With the study of a defect (r2SCAN, against HSE06's band edges), we obtain for interstitial H in AgI (Pnma) a ΔE_f of the defect at midgap under optimal growth conditions for its formation of 2.10 eV.
With r²SCAN, we obtain for the LiLaPd6B (101) surface (P42/mmc, no. 131) a surface energy γ of 1.3 J/m^2.
With r2SCAN+rVV10, we obtain for La2GaO2Cl (P4/nmm, no. 129) a theoretical E_gap of 0.0 eV.
With the study of a defect (r2SCAN, against HSE06's band edges), we obtain for H at an interstitial site in CuHgBeAlTe4 (I-4, no. 82) a ΔE_f of the defect at midgap under optimal growth conditions for its formation of 1.74 eV.
With r2SCAN+rVV10, we obtain for KSr7Bi3Te3 (R3, no. 146) a net spin moment of 0.0 μ_B/atom.
With r²SCAN, we obtain for Cs4Ga4TeSe7 (P1, no. 1) a bulk elastic modulus of 13 GPa.
Calculations on RbSnBr3 (Pnma, no. 62) with HSE06+D3 yield a net spin moment of 0.0 μ_B/atom.
With r2SCANh, we obtain for Ca7CuZn8O16 (Pmn21, no. 31) a theoretical E_gap of 2.0 eV.
Calculations on Zr3Ti2Si3 (Fmm2, no. 42) with r²SCAN yield a shear modulus of 76 GPa and a tensile modulus of 191 GPa.
Calculations on the (110) surface of Al2GeO5 (Pnnm) with r²SCAN yield a surface energy γ of 0.8 J/m^2.
With r²SCAN, we obtain for ZnBeF4 (Cmcm) a bulk elastic modulus of 58 GPa.
With HSE06, we obtain for LiCaCd(BF4)F4 (I-4m2, no. 119) a theoretical minimum direct band gap of 7.67 eV.
With r2SCAN+rVV10, we obtain for MoTeSe (Pnnm, no. 58) a bulk elastic modulus of 43 GPa.
Calculations on ZnSc2GeS6 (P21/c, no. 14) with r²SCAN yield a formation energy from the elements of -1.4 eV per atom.
Calculations on the (100) surface of Ba6Ag5 (Immm) with r²SCAN yield a work function Φ of 2.4 eV.
With PBEsol, we obtain for Mo9Pd2Pt (C2/m, no. 12) a bulk elastic modulus of 266 GPa.
Calculations on Ho3Ni6Al2 (Im-3m) with r²SCAN (remark: 4f moments left out) yield a net spin moment of 0.0 μ_B/atom.
Calculations on La6Pt4Sn3 (I4/mcm) with r²SCAN yield a net spin moment of 0.0 μ_B/atom.
Calculations on Co2VF6 (P42/mnm, no. 136) with r2SCAN+U yield a net spin moment of 0.0 μ_B/atom.
With r²SCAN, we obtain for BaTa8Se5 (Cmmm, no. 65) a net spin moment of 0.0 μ_B/atom.
With r2SCAN+DMFT at 600 K with a fixed double counting, we obtain for YMnB2 (Pnma) (double counting: fixed, kelvin: 600) a share of the density of states projected onto magnetic ions at the poorer gap edge in dynamical mean-field theory (0 if there is no gap or a wide band sets it) of 0.00 %.
Calculations on KTi9Ta3C8O6 (P31m, no. 157) with r²SCAN yield a bulk elastic modulus of 106 GPa.
With r2SCAN+rVV10, we obtain for KBa7Bi2SbTe3 (P1, no. 1) a shear modulus of 18 GPa and a tensile modulus of 44 GPa.
With r2SCAN+rVV10, we obtain for K2Pt2In (P-3m1, no. 164) a net spin moment of 0.0 μ_B/atom.